Simulation summary

Crystal & Space group & System & Theory & Remark & Result \\
\hline
β-Ga$_{2}$O$_{3}$ & C2/m & native oxygen interstitial, spin-polarized, total moment 0 μB at charge state 0 and 1 μB at charge state -1, not the lowest-energy structure but a metastable one at charge state 0 & DD-r2SCAN & a lower electronic state was found; one charge is never the lowest (negative U); one vibration describes it poorly; from an extrapolated curve; such barriers missed their lab check, and real ones can be far lower & Marcus activation energy for electron capture by the defect in charge state 0 0.42 eV \\
clean monoclinic ZrO$_{2}$(-111) surface & - & O atom (bonded to C, and to Zr of the surface; O-C 1.19 Å, O-surface Zr 2.37 Å) of intact adsorbed CoCp(CO)2, adsorption density 0.75 nm⁻² & r2SCAN ΔSCF on r2SCAN+rVV10 geometries & not checked against measurements & initial-state part of the O 1s shift (relative to O bonded to C in gaseous CoCp(CO)2) 0.42 eV \\
otherwise H-passivated C(111) diamond surface & - & reaction H2O(g) → OH* + H* (dissociative adsorption) at two neighbouring top atoms (bare C and bare C), 0.88 nm² surface cell & r2SCAN+rVV10 & - & net Bader charge of the reacting O atom at the saddle point -0.93 e; net Bader charge of the reacting H atom at the saddle point 0.22 e \\
fluorinated monoclinic HfO2(-111), with 18.3 F per nm² & - & surface F atom (bonded to Hf; 0.5 Å below the adsorbate-free surface's top heavy atom) beside intact adsorbed WF6, coverage 0.76 per nm² & r2SCAN on r2SCAN+rVV10 geometries & the surface is metastable, as it has a lower form; a bond of the surface opens & Bader effective charge of fluorine in the ground state -0.68 e; Bader atomic charge q(F) in the core-hole final state, hole charge counted 0.04 e \\
α-quartz SiO$_{2}$ & - & nitrogen–lithium complex (N$_{O}$–Li$_{i}$), spin-polarized, total moment 1 μB at charge state -1 and 0 μB at charge state -2, not the lowest-energy structure but a metastable one at charge state -2 & HISS & one charge is never the lowest (negative U); a lower electronic state was found; the pair isn't bound at some charges; such barriers missed their lab check, and real ones can be far lower & classical barrier for electron capture at charge state -1 (configuration-coordinate diagram) 0.38 eV; Marcus activation energy for electron capture by the defect in charge state -1 0.24 eV \\
Ge(100)-(2×1), with one H on each dimer atom, after replacing 3.1 H per nm² by Cl & - & 1.28 nm² cell & r2SCAN+rVV10 & - & number of cleaved back bonds in the supercell 0 \\
amorphous oxide of In and Ga in the atomic ratio 1:5 & - & O atom (neighbours Ga at 1.87 Å (which has 4 O), Ga at 1.90 Å (5 O), Ga at 2.15 Å (3 O); 3.08 Å from the defect) at an O vacancy holding one H (charge -1; as H on metal; the missing O was bonded to 3 Ga; nearest metals Ga at 1.8 Å, Ga at 1.8 Å, Ga at 2.0 Å, Ga at 3.3 Å and Ga at 3.6 Å) & LAK ΔSCF on r2SCAN geometries & not checked against measurements; a learned potential made the glass; metals trap two of the electrons, and in HSE06 such forms are almost never as stable as charge +1; without the cell's charged background, about 0.2 eV higher per unit of positive charge & XPS chemical shift ΔE$_{b}$ of the O 1s level relative to its mean in the defect-free film -0.12 eV \\
CpNi(allyl)/Si$_{2}$H$_{6}$ thermal ALD of NiSi on Ni/Si-terminated NiSi(010), cell axes ordered b < a < c & - & doses: 10 Pa for 2 s then 100 Pa for 10 s, with 5 s purges & a mean-field microkinetic model on rev-vdW-DF2 (worse than guessing on published processes) & this model missed its lab check; growth from the precursor alone may be false; the precursor already loosens a ligand as it lands; the model has no sink for the precursor's carbon, so any that stays limits growth; saturation is unsure, as dense layers rebuild the surface; by-products leave only because the model's crowding weakens their binding; self-limited growth, off the film's composition, with solid C favoured; not yet steady & net Ni GPC at 300 °C 0.19 atoms/nm²; net Si GPC at 300 °C 0.39 atoms/nm² \\
substitutional C on the O site near the amorphous Al$_{2}$O$_{3}$/bixbyite In$_{2}$O$_{3}$(001) interface & - & in bixbyite In$_{2}$O$_{3}$, 6.2 Å from interface 1 & TASK & one site in one model; shallow levels aren't counted; a nearby site is lower; a lower state of another sort isn't counted; includes a wider rearrangement of the stack; its depth differs with its charge & lowest-energy charge state when the Fermi level lies at the valence band edge of bixbyite In$_{2}$O$_{3}$ 6 e; stable defect charge at E$_{F}$ − E$_{VBM}$ = E$_{g}$ in bixbyite In$_{2}$O$_{3}$ 2 e \\
YAl$_{3}$N$_{4}$ & Cm & vanadium at the aluminum position, alloy with ordered site occupancy, 2a crystallographic site with 4 adjacent nitrogen atoms, 1.95 Å away on average & DFT-r2SCAN & - & m$_{loc}$(V), q = -1, PAW-sphere projection 2.27 μ_B \\
thermal ALD of Cu on Cu(111) from Cu(hfac)(cod), then CH3CH2OH & - & doses: 10 Pa for 2 s then 100 Pa for 10 s, with 5 s purges, cod: 1,5-cyclooctadiene, hfac: hexafluoroacetylacetonate & a mean-field microkinetic model on optB88-vdW//rev-vdW-DF2 (worse than guessing on published processes) & this model missed its lab check; the precursor already loosens a ligand as it lands; the model has no sink for the precursor's carbon, so any that stays limits growth; self-limited growth & net Cu GPC at 100 °C 2.9 atoms/nm² \\
amorphous Ga-Zn oxide (Ga:Zn = 1:2) & - & Zn atom (bonded to 4 O at 1.96 to 2.00 Å), defect-free, quenched sample 6 & DFT-r2SCAN & such values missed their lab check; a learned potential made the glass & ⁶⁷Zn quadrupole coupling C_Q (eQV_zz/h) -10.8 MHz; quadrupolar asymmetry parameter η$_{Q}$ 0.35 \\
amorphous In-Ga-Zn-O (In:Ga:Zn = 1:4:1) & - & O atom (bonded to 1 In and 2 Ga; 2.83 Å from the defect) at an O vacancy (charge +2; the missing O was bonded to 1 In, 2 Ga and 1 Zn; nearest metals Ga at 1.9 Å, Zn at 2.2 Å, In at 2.3 Å, Ga at 2.4 Å and Ga at 3.5 Å) & HSE06 on r2SCAN geometries & such values missed their lab check; a learned potential made the glass; includes a lasting rearrangement of the glass & C_Q (e²qQ/h) of ¹⁷O 5.76 MHz \\
TiN(111)/Hf$_{0.5}$Zr$_{0.5}$O$_{2}$ (orthorhombic)/TiN(111) + 5.6 O/nm² & - & added N atom (bonded to 3 Ti at 2.08 to 2.12 Å and 1 Zr at 2.10 Å; 1.3 Å outside the electrode's outer plane that the polarization points away from) at N on O's site (1.3 Å outside the electrode's outer plane that the polarization points away from) in a stack & PBEsol ΔSCF on r2SCAN geometries & atoms' shifts narrowly missed their lab check; one small model of the interface; the oxide has a head-to-head domain wall & N 1s BE (vs. E$_{F}$, calibrated to one measured line) 396.89 eV; N 1s XPS peak shift on the binding-energy scale, measured from the mean position inside the defect-free electrode -0.35 eV; initial-state term of the N 1s XPS chemical shift, measured from the mean peak position within the electrode of the model without the defect -0.39 eV; final-state shift ΔE$_{final}$(N 1s) from the defect-free electrode-interior average 0.04 eV \\
BN & F-43m & magnesium–hydrogen complex (Mg$_{B}$–H$_{i}$), charge +1, spin 1/2, about Cs symmetry, nucleus: N with 4 B at 1.55 to 1.57 Å, 2.36 Å from the atom with the most spin & PBEsol on HSE06 geometries & probably depends on the cell's size & isotropic ¹⁴N hfcc 2.03 MHz; dipolar hyperfine coupling T of ¹⁴N (A∥ = A$_{iso}$ + 2T) 2.58 MHz; ¹⁴N nuclear quadrupole coupling constant 0.35 MHz; Voronoi atomic spin population ρ 0.041 electrons \\
reaction chd* → cyclo[CH2CHCHCHCHCH]* + H* on Ru(0001) precovered with 1.3 cod per nm² & - & 1.59 nm² cell, chd: 1,3-cyclohexadiene, cod: 1,5-cyclooctadiene & harmonic transition-state theory on r2SCAN+rVV10//rev-vdW-DF2 & the same calculation in rev-vdW-DF2 missed its lab check on clean surfaces' barriers; an adsorbed state may be short-lived; may be too fast, as any rise to the separated fragments isn't counted & 200 °C forward rate constant, log10(k/s⁻¹) 13.0; 300 °C forward rate constant, log10(k/s⁻¹) 13.1; 400 °C forward rate constant, log10(k/s⁻¹) 13.1 \\
fluorinated bixbyite In2O3(111), with 3.4 F per nm² & - & ligand transfer F* + Al(CH3)3 → CH3* + AlF(CH3)2, which hands CH3 to a top In atom (originally bonded to 3 O and 3 F; already with 2 CH3 in place of as many F; already 2.7 Å from its original site), 1.78 nm² cell & rev-vdW-DF2//r2SCAN+rVV10 & r2SCAN+rVV10 missed its lab check on barriers; a higher saddle may lie on the way; the reagent may bind far more strongly at the surface's O & intrinsic barrier from the adsorbed state 0.63 eV \\
amorphous In-Ga-Zn oxide (In:Ga:Zn = 3:2:1) & - & O atom (bonded to 2 In and 1 Ga; 3.23 Å from the defect) at interstitial H (charge +1; as a hydroxyl; nearest metals In at 2.5 Å, Zn at 2.5 Å, Zn at 2.8 Å, In at 2.9 Å and In at 3.0 Å) & LAK on r2SCAN geometries & such values missed their lab check; a learned potential made the glass & C_Q (e²qQ/h) of ¹⁷O 4.32 MHz \\
Ba atom inserted into amorphous Si$_{2}$N$_{2}$O & - & 0 charge state, average over supercells & DD-PBE0 on r2SCAN geometries & not checked against measurements; a learned potential made the glass; the guest binds to a flaw of the glass in some cells; a lower path may be missing & migration barrier over 10 Å from the lowest-energy site 5.60 eV \\
clean InP(110) & - & reaction H2Se(g) → SeH* + H* (dissociative adsorption; SeH goes to the In atom and H to the P atom) at two bonded surface atoms (bare In and bare P), 1.47 nm² cell & r2SCAN+rVV10 & not checked against measurements & E$_{ads}$ before reaction (negative = bound) -0.93 eV; energy of the product relative to the separated reactants -1.39 eV \\
AlN(0001) with 75% of the surface Al atoms terminated by OH and 25% by H$_{2}$O, after adsorption of 2.0 HF/nm² & - & removal of one surface atom as NH3(g), 1.00 nm² surface cell & HSE06//r2SCAN+rVV10 & not checked against measurements; a rebuilt layer, which a real surface needn't reach; an upper bound; the polar slab has an unscreened field; the starting surface has a lower form & ΔE$_{removal}$ at the most favorable site found, with any ligands drawn from the surface 0.26 eV \\
a free-standing (010) film of 6 cation layers cut from polar orthorhombic (Pca21) Hf0.5Zr0.5O2 & - & polar axis c, Hf and Zr in alternate planes, with 1 NH3 taken up on each face per 27 Å² cell & one-shot HSE06 on r2SCAN+rVV10 orbitals and geometries & not checked against measurements; the bare film is only metastable & [E(slab + n NH$_{3}$) − E(bare slab) − n E(NH$_{3}$)]/n -1.367 eV \\
the reaction Rh(acac)(cod)* → Rh(cyclo[CH2CH2CHCHCH2CHCHCH])(acac)* + H* on Rh(111) precovered with 7.6 O per nm² & - & 1.57 nm² cell, acac: acetylacetonate, cod: 1,5-cyclooctadiene & rev-vdW-DF2 & this method missed its lab check on clean surfaces' barriers; the layer rearranges into a higher form than its reference, and a lower one may exist; the layer has a lower arrangement that the search missed; the search may have missed a lower arrangement of the layer & forward activation barrier from the adsorbed reactant 1.68 eV \\
CH$_{3}$C(CH)(O)O on Ir(100) & - & - & optB88-vdW//rev-vdW-DF2 & the same calculation in rev-vdW-DF2 missed its lab check & formation energy relative to CH$_{4}$(g), H$_{2}$O(g) and H$_{2}$(g) 2.75 eV \\
substitutional Ir (Si site, 1.4 Å deep) in Si-terminated RhSi(011) (MnP prototype) & - & unit cell with b < a < c & rev-vdW-DF2 & - & Ir z-coordinate relative to the top atoms of the clean slab (positive towards vacuum) -1.40 Å; deviation of the iridium atom from the regular lattice position 0.34 Å; distance between Ir and the closest Si atom 2.34 Å; distance between Ir and the closest Rh atom 2.52 Å; Bader net atomic charge Q(Ir) -0.55 e; Δr$_{max}$ (host atoms) 0.48 Å \\
Cu2O & Pn-3m & Cl on O's site next to Cl on O's site, in its lowest form at each charge & DFT-r2SCAN & the supercell may bias an open shell's anisotropy; not checked against measurements & minimum dE_f/dε over defect orientations for biaxial tensile strain in the (001) plane, q = +1, E$_{F}$ at the VBM -21 meV/%; max. slope of formation energy vs. (001) biaxial tensile strain across orientational variants of the defect, q = +1, E$_{F}$ = VBM -13 meV/%; strain derivative of the defect formation energy for uniaxial stress along [110] (tensile strain positive), charge state +1, E$_{F}$ at the VBM, minimum over defect orientations -58 meV/%; strain coefficient of the formation energy (tension positive) for uniaxial loading along [110] with free lateral relaxation, most positive over orientations, charge +1, Fermi level at E$_{V}$ 49 meV/% \\
p(2×2) asymmetric-dimer phase of bare Si(100) & - & band of the antisymmetric Hf-Cl stretch of Cl bonded to Hf (mixed with the motion of the slab's own bonds; one mode per cell) at the reacting site after the step HfCl3* → HfCl2* + Cl* (earlier: HfCl4 dissociates at its bond to Cl), cell area 1.2 nm² & r2SCAN+rVV10 & the product may have lower forms; less sure, as it couples to atoms that were held & contribution of the assigned motion to the band 51 % \\
gas-phase abstraction reaction of SiCl(CH$_{3}$)$_{3}$ with CF$_{3}$ to give SiCl(CH$_{2}$)(CH$_{3}$)$_{2}$ and CHF$_{3}$ & - & - & ωB97M-V//ωB97X-D3(BJ) & this method missed its lab check on activation energies & ΔH‡(298 K) relative to separated reactants on the doublet surface 35.3 kJ mol⁻¹ \\
cassiterite (SnO$_{2}$) & - & rhodium at the tin position, charge +1, spin 1, about D2h symmetry, nucleus: Sn with 6 O at 2.06 to 2.07 Å, 4.77 Å from the atom with the most spin, mean of 4 alike & PBEsol on HSE06 geometries & the isotropic part lacks core polarization & isotropic ¹¹⁹Sn hyperfine coupling constant A$_{iso}$ 3.56 MHz; ¹¹⁹Sn dipolar hyperfine coupling T (A∥ = a$_{iso}$ + 2T) -0.23 MHz \\
amorphous In-Ga oxide (In:Ga = 1:2) & - & In atom (bonded to 6 O; 3.63 Å from the defect) at an O vacancy (charge 0; the missing O was bonded to 1 In and 2 Ga; nearest metals Ga at 1.2 Å, In at 2.2 Å, Ga at 2.6 Å, Ga at 2.8 Å and Ga at 3.5 Å) & DFT-r2SCAN & not checked against measurements; a learned potential made the glass; with the core hole its sign may differ & initial-state ΔBE(In 1s) vs. the In mean in the defect-free film -0.16 eV; change in the atom's initial-state In 1s binding energy on introducing the defect -0.14 eV \\
α-Al$_{2}$O$_{3}$ & - & magnesium–zirconium complex (Mg$_{Al}$–Zr$_{Al}$), charge -1, spin 1/2, about C1 symmetry, nucleus: Zr with 6 O at 1.97 to 2.21 Å, part of the defect and with the most spin & DD-PBE0 on HSE06 geometries & not checked against measurements & C$_{Q}$(⁹¹Zr) -44.7 MHz \\
Si3H8 adsorbed on Si-terminated C54-TiSi2(111) precovered with 3.7 N(CH3)2 per nm² & - & 1.36 nm² cell & RPBE//rev-vdW-DF2 & the same calculation in rev-vdW-DF2 missed its lab check on clean surfaces; an adsorbed state may be short-lived; it may split as it lands & E$_{ads}$ (negative if bound) 0.25 eV \\